Calculated properties

formula	space group	theory	result
RbNb3O2N4	P-1, triclinic	r²SCAN+rVV10	E_compound − E_competing phases 28 meV atom⁻¹
Fe-Co-Zn compound Fe2Co2Zn	R-3m, rhombohedral	r2SCAN	E_compound − E_competing phases 101 meV atom⁻¹; total density of states (TDOS) at E_F 0.50 per eV per atom
thallium manganese telluride TlMnTe2	R-3m, rhombohedral	r2SCAN	E_compound − E_competing phases -3 meV atom⁻¹; total density of states (TDOS) at E_F 0.40 per eV per atom
LiTi2Cl6	C2	r²SCAN+U+rVV10	E_compound − E_competing phases 29 meV atom⁻¹